Simulation summary

a single Bi adatom at a close-packed step of Au(100) was studied in transition-state theory on r2SCAN+rVV10 (remark: this method missed its lab check on barriers; the prefactor is assumed, and may be tenfold off), where its step-edge exchange rate per path for adatom descent at 25 °C equals 0.013 s⁻¹, its step-edge exchange rate per path for adatom descent at 100 °C equals 8.9 s⁻¹, its step-edge exchange rate per path for adatom descent at 250 °C equals 15000 s⁻¹ and its step-edge exchange rate per path for adatom descent at 400 °C equals 920000 s⁻¹.
Within r2SCAN+rVV10, polar orthorhombic (Pca21) ZrO2 with Mg on 6.25% of the cation sites and Nb on 12.5% of the cation sites (stress-free, one quasi-random Zr26Nb4Mg2O64 cell, uniform polarization reversal with the polar and spacer layers swapping roles) (remark: not checked against measurements) is found to have an energy of the polarization-reversed state with respect to the starting state, for a fixed dopant arrangement of 0.7 meV per formula unit and a switched charge density along c divided by two (P_s) of 52.7 μC/cm².
polar orthorhombic Hf₀.₅Zr₀.₅O₂ (space group Pca2_1) with 3.12% of the cations replaced by Al and 3.12% by P (cell and ions relaxed to zero stress, single Hf₁₅Zr₁₅AlPO₆₄ SQS cell, single-domain state, 1 along the long axis, 3 along P measured from the fluorite phase) was studied in PBEsol (remark: not checked against measurements), where its d33,f with in-plane substrate clamping, along c equals -3.63 pm/V.
The removal of one surface atom as WOCl4(g) on tungsten (110) surface with a half-monolayer (2×1) oxygen overlayer in threefold hollow sites, after adsorption of 7.1 chlorine atoms per square nanometer (lateral cell area of 1.13 nm²) was studied in RPBE//r2SCAN+rVV10 (remark: not checked against measurements; a rebuilt layer, which a real surface needn't reach; an upper bound), where its lowest removal energy found among the sites, with any ligands supplied by the surface equals 1.60 eV.
Within r2SCAN on HSE06 geometries, Al(In)-Zn(In) in bixbyite diindium trioxide (charge 0, spin 1/2, on the In site with 6 O at a mean 2.18 Å and the In site with 6 O at a mean 2.19 Å, about C1 symmetry, nucleus: In with 6 O at 2.13 to 2.27 Å, 4.89 Å from the atom with the most spin) (remark: a lower, rearranged state exists; the isotropic part lacks core polarization) is found to have an indium-115 isotropic HFC constant of -32.7 MHz and an anisotropic ¹¹⁵In hyperfine interaction constant b (A∥ = a + 2b) of 1.23 MHz.
a Si vacancy near the interface of SiO₂ on the polar faces of 4H-SiC (model 4) (in 4H-SiC, 1.3 Å from C-face SiO₂/4H-SiC(0001̄) interface 2, site coordinated by 4 C) was studied in r2SCAN (remark: one site in one model; the defect moves or rebonds away from this site; includes a wider rearrangement of the stack; not converged with the cell's size; the same calculation in HSE06 missed its lab check), where its E(+2/+1) − E_V in terms of the 4H-SiC valence band edge equals 0.82 eV and its E(+1/-1) − E_V in terms of the 4H-SiC valence band edge equals 2.08 eV.
the reactant complex of the gas-phase ligand exchange ScCl3 + SiF4 → ScCl2F + SiClF3 (singlet) was studied in ωB97X-D3(BJ), where its entropy relative to the separated reactants at 298 K and 1 bar equals -134.5 J/(mol K) and its net Hirshfeld charge on the first reactant moiety equals -0.19 e.
Rh diffusion via vacancies in Ru₂Al₃ (I4/mmm) (from substitutional Rh on the Al sublattice plus an Al vacancy, the most stable pair having Rh on an Ru site) was studied in r2SCAN, where its Q_B(Rh, TS) from Bader charge analysis equals -1.58 e, its transition-state rhodium magnetic moment equals 0 μB, its transition-state relaxation volume equals -5.5 Å^3, its shortest Rh–Al separation in the transition-state geometry equals 2.47 Å and its shortest Rh–Ru separation in the transition-state geometry equals 2.61 Å.
a free-standing α-PbO₂-type (Pbcn) GeO₂(001) slab with 6 cation layers (planes indexed in a 4.3 × 5.3 × 4.8 Å lattice, (2×1) surface mesh, loading of 2 H₂O/46 Å² on each face) was studied in r2SCAN+rVV10 (remark: not checked against measurements), where its surface stress component parallel to the 8.61 Å lattice vector (positive = tensile) equals 0.70 N/m, its surface stress τ transverse to the 8.61 Å unit-cell edge (τ > 0 tensile) equals 1.59 N/m and its absolute shear surface stress along the 8.61 Å lattice vector equals 0.00 N/m.
Within optB88-vdW//rev-vdW-DF2, the surface reaction CH₃CH₂I_ads → C₂H₅_ads + I_ads on Mo(110) with 3.6 × 10¹⁴ cm⁻² of preadsorbed PF₃ (simulation cell of 1.12 nm² in the surface plane) (remark: not checked against measurements) is found to have a reaction energy at infinite separation of the adsorbed species of -1.90 eV.
Within LDA, a bilayer of SnSSe (Se-Sn-S from the bottom) on GaSe in AbbA BcA stacking (sites lettered from the bottom, anions in capitals, strained to a common lattice) (remark: not checked against measurements) is found to have an E_VBM − E_vac (top side) of -6.223 eV and an E_CBM − E_vac (top side) of -5.598 eV.
Within r2SCAN, Ag substituting for Co at the coincidence interface of Si-terminated CoSi₂(111) with Ta-terminated WC-type TaN(0001) (solute on the most compressed Co site, one per 0.86 nm², 7:12 cell match, 10.9° rotation, TaN strain -2.2% and -2.2%) (remark: not checked against measurements; an idealized interface, with no sites tried inside the TaN; the solute relaxes over 1 Å off that site) is found to have an energy change on moving the solute from a substitutional site in bulk CoSi₂ to the segregation site of 0.68 eV.
A Ge atom (bonded to 4 Si at 2.40 to 2.60 Å; 2.2 Å from the defect's centre; 0.9 Å into the Si0.5Ge0.5 from the interface) at a Si vacancy (charge -2; 2.1 Å into the Si0.5Ge0.5 from the interface) in a stack of heteroepitaxial Si₀.₅Ge₀.₅ on Si(001) constrained to the substrate's in-plane lattice constant was studied in HSE06 (remark: one small model of the interface), where its ground-state intrinsic atomic orbital charge q_IAO of Ge equals -0.17 e.
Within r2SCAN, substitutional Ru on Al sites at the NiAl(110)/TaN(0001) interface (WC-type TaN, Ta-terminated) (area per solute 1.51 nm², supercell with 13:20 surface cells, rotation angle 16.1°, in-plane strains in TaN of 1.5% and -0.6%) (remark: not checked against measurements; an idealized interface, with no sites tried inside the TaN) is found to have a solute segregation energy to the energetically preferred site from a substitutional site in bulk NiAl (negative if bound) of -1.60 eV.
tetragonal Hf₀.₅Zr₀.₅O₂ (P42/nmc) (in-plane lattice fixed to the polar phase's (101) plane at 0% biaxial strain, most stable orientation of this phase, one Hf₁₆Zr₁₆O₆₄ special quasirandom structure) was studied in r2SCAN+rVV10 (remark: this method missed its lab check), where its relative energy with respect to the ferroelectric Pca2_1 film equals 55.2 meV per formula unit.
Within HSE06 ΔSCF on r2SCAN+rVV10 geometries, a surface Hf atom (bonded to 6 O, and to I of the adsorbate; 1.4 Å below the adsorbate-free surface's top heavy atom; one of 4 alike) beside reacted TiI4 (split into I3Ti (on Hf and O) and I (on Hf)) on clean (1̄11) face of HfO₂ in the monoclinic phase (adsorption density 0.76 nm⁻²) (remark: its lab check passed, but had no case like this; its calibration, in a metal, may not carry over; other products may be lower; less sure for a transition metal in a compound) is found to have a Hf 4f7/2 core ionization energy (relative to the vacuum level of the surface with no adsorbate, calibrated using one experimental peak) of 21.72 eV.
Within r2SCAN, an H-containing As vacancy near the interface of Al₂O₃ on an Ga-terminated GaAs(001) surface (1.7 Å into the GaAs from interface 1, its upper cation-terminated (001) face against Al₂O₃) (remark: one site in one model; includes a wider rearrangement of the stack; the passivant doesn't stay bonded at the defect; its depth differs with its charge; not checked against measurements) is found to have a dissociation energy for release of a free H atom, defect charge q = +3 in both initial and final states of 1.60 eV, a dissociation energy for release of a free H atom, defect charge q = +2 in both initial and final states of 3.46 eV, a dissociation energy for release of a free H atom, defect charge q = +1 in both initial and final states of 2.45 eV, a dissociation energy for release of a free H atom, defect charge q = 0 in both initial and final states of 3.10 eV, an E_bind(H) (relative to the isolated atom, ε_F at the VBM of GaAs, positive if exothermic) of 2.64 eV and an energy gain on capture of a neutral H atom from vacuum (Fermi level at the centre of the GaAs gap, positive if exothermic) of 2.88 eV.
Within RPBE//r2SCAN+rVV10, the reaction O-H* + TiCl4 → O-TiCl3* + HCl (first ligand exchange) on hydroxylated MgO(111) with 13.1 bridging OH per nm² (0.91 nm² slab cell) (remark: not checked against measurements) is found to have an adsorption energy prior to reaction, negative for binding of 0.27 eV, an energy of the separated products relative to the separated reactants of -0.54 eV, an energy of reaction from isolated reactants to adsorbed products, before any product desorbs of -0.62 eV and an energy required to desorb the gaseous product of 0.08 eV.
Within HSE06, B on Si's site next to Te on Si's site in diamond cubic Si (Fd-3m) (net spin 0 μB at charge +1 and 1 μB at charge 0) (remark: depends on the cell's size; such energies were too low in their lab check) is found to have an E_em for electron capture at q = +1 (vertical, if radiative) of 0.07 eV, a vertical photoionization energy for electron emission from charge state 0 of 0.12 eV, a vertical optical emission energy, defect to valence band, charge 0 before capture of 1.02 eV and a vertical photoionisation energy for hole release from charge state +1 of 1.06 eV.
Within r2SCAN+rVV10, polar orthorhombic (Pca21) Hf₀.₅Zr₀.₅O₂ with Sn on 6.25% of the cation sites ((111) layer under equibiaxial strain of -2%, one Hf₁₅Zr₁₅Sn₂O₆₄ special quasi-random cell, domain-wall-free polarization reversal through the tetragonal phase) (remark: not checked against measurements) is found to have an activation barrier for ferroelectric switching of 48.0 meV per formula unit, an energy of the polarization-reversed state with respect to the starting state, for a fixed dopant arrangement of -1.5 meV per formula unit, a switched charge density along c divided by two (P_s) of 56.9 μC/cm² and a spontaneous polarization in the film thickness direction of 34.0 μC/cm².
B(Be)-F(O) in bromellite (beryllium monoxide) (charge 0, atom: O with 1 B at 1.45 Å and 2 Be at 1.59 to 1.60 Å, 1.5 Å from the defect) was studied in r2SCAN, where its O Bader charge q (ground state) equals -1.67 e and its defect-induced change in the Bader charge on oxygen equals 0.05 e.
Within RPBE//rev-vdW-DF2, the reaction Ta(CH₃)₃Cl₂* + Si* -> Ta(CH₃)₃Cl* + SiCl* on silicon-terminated TaSi₂(101̄2) precovered with 11.8 Si/nm² (simulation cell of 1.53 nm² in the surface plane) (remark: the surface itself rearranges; the saddle has no imaginary mode on a rigid slab; the barrier may be too low, as DFT didn't follow the whole path; DFT didn't follow the whole path) is found to have an activation barrier with respect to the separately adsorbed reactants of 1.59 eV.
the abstraction reaction Co(TMEDA)Cl₂ + CH₃ -> Co(CH₃N(CH₂)CH₂CH₂N(CH₃)CH₃)Cl₂ + CH₄ (gas phase) (tmeda: tetramethylethylenediamine) was studied in transition-state theory with Eckart tunneling on ωB97M-V//ωB97X-D3(BJ) (remark: not checked against measurements; spin-contaminated), where its log10 per-collision reaction probability (HPL, 100 °C) equals -10.1, its log10 per-collision reaction probability (HPL, 200 °C) equals -9.2, its log10 per-collision reaction probability (HPL, 300 °C) equals -8.5 and its log10 per-collision reaction probability (HPL, 400 °C) equals -7.9.
A Ga atom (bonded to 4 O; 3.91 Å from the defect) at interstitial H (charge +1; as a hydroxyl; nearest metals Ga at 2.3 Å, Ga at 2.5 Å, Ga at 2.5 Å, Ga at 2.9 Å and Zn at 3.0 Å) in amorphous In-Ga-Zn oxide (In:Ga:Zn = 2:3:1) was studied in LAK on r2SCAN geometries (remark: such values missed their lab check; a learned potential made the glass; includes a lasting rearrangement of the glass), where its ⁷¹Ga QCC (C_Q) equals -16.6 MHz.
Within rev-vdW-DF2, an ordered monolayer of the phosphonic acid C18H39O3P (R-PO(OH)2 → RPO3H* + ½ H2, R = octadecyl) on bare Pd(111) (4.36 molecules per nm², 2 per cell) (remark: this kind of calculation missed its lab check; r2SCAN+rVV10's magnetism here may be an artefact; without spin, though the layer may be magnetic) is found to have a z_max(molecules) − z_max(uncoated surface), excluding H atoms of 20.2 Å.
Within r2SCAN, near-interface Si dangling bond (back-bonds: 2 Si, 1 O) + H, Al₂O₃/SiO₂/Si(001) (0.6 Å deep in Si, interface 1, top SiO₂/Si(001) interface) (remark: one site in one model; shallow levels aren't counted; a lower structure may be missing) is found to have a q for all E_F within the Si band gap of 0.00 e.
S on Sb's site in zinc-blende GaSb (F-43m) (charge +1, atom: Sb with 4 Ga at 2.65 to 2.68 Å, 4.3 Å from the defect) was studied in HSE06 ΔSCF on r2SCAN geometries (remark: such values missed their lab check, which had only other elements; one k-point can split like atoms by about 0.3 eV), where its Sb 3d BE shift vs. pristine crystal equals 0.22 eV.
Within PBEsol on r2SCAN+rVV10 geometries, a Pca2_1 Hf₀.₅Zr₀.₅O₂ (101) slab in vacuum (8 cation layers) (polarization along c, alternating Hf and Zr planes, 2 O per 37 Å² cell on each surface replaced by 2 F each) (remark: not checked against measurements; includes the effect of the field from its faces' net charge; it may have no barrier to the lower form; only metastable) is found to have an area-normalized excess energy ΔE/2A (average of both faces, relative to the crystal and free HF and H₂O at 0 K) of -0.275 J m-2 and a formation energy relative to bulk monoclinic P21/c and gas-phase HF and H₂O at 0 K of -23.9 meV per cation.
The reaction Y-O + H2 → Y-H + H-O of one molecule with one Y-O bond in Y₂O₃ with an amorphous structure (at the bond with the lowest TS energy found) was studied in rev-vdW-DF2 on r2SCAN+rVV10 geometries (remark: barely checked against measurements; a learned potential made the glass; probably about 0.2 eV too low, to judge by coupled cluster on molecules; the search is unsure in glasses with a metal; the molecule may have easier ways to react; includes the molecule's move from another atom, where it may react more easily), where its barrier height from the molecule's lowest-energy configuration adjacent to the bond equals 0.11 eV.
Within r2SCAN molecular dynamics, the recoil ejection of TiO2 from the surface of bare TiN(100) modified by 2:1 O-for-N replacement (1.4/nm²) (outward-normal kick to the whole TiO₂ group incl. shared ligands, 4 Ti-N and 4 O-Ti bonds to the surface, Ti 1.65 Å below the highest atom, 0.71 nm² cell, 0 K, one trajectory, 13.15 eV recoil) is found to have a potential energy gain after 9.37 fs of 1.18 eV, a potential energy gain after 19.65 fs of 3.45 eV, a potential energy gain after 31.22 fs of 5.42 eV, a potential energy gain after 44.32 fs of 6.80 eV, a potential energy gain after 59.04 fs of 8.57 eV and a potential energy gain after 77.97 fs of 9.50 eV.
the aqueous oxidation of the Si-H bond of SiH-H on an edge of a ten-atom cage cut from silicon and capped with H, as on a (100) face (a cluster model of silicon) by peracetic acid with HF (3 extra waters included explicitly, relative to the preassociated etchant at 1 M, single-step oxidation path) was studied in ωB97M-V/C-PCM//B3LYP-D4 (remark: this method missed its lab check), where its Gibbs free energy of the reactant complex relative to the separated reactants at 25 °C equals 37.6 kJ/mol, its relative Gibbs free energy of the TS (separated reactants = 0, 25 °C, forms Si-O and H-O, breaks Si-H and O-O, transfers 4 H) equals 143.4 kJ/mol and its relative Gibbs energy of the post-reaction complex (25 °C, separated reactants as zero) equals -387.3 kJ/mol.
Within binary-encounter-Bethe (BEB) theory on G0W0 levels//ωB97X-D3(BJ), gaseous IrH2 (name: iridium dihydride) (remark: not checked against measurements) is found to have a total electron ionization cross section at 10 eV of 0.413 Å², a total electron ionization cross section at 12 eV of 1.28 Å², a total electron ionization cross section at 15 eV of 2.83 Å², a total electron ionization cross section at 20 eV of 4.94 Å², a total electron ionization cross section at 30 eV of 7.29 Å² and a total electron ionization cross section at 50 eV of 8.78 Å².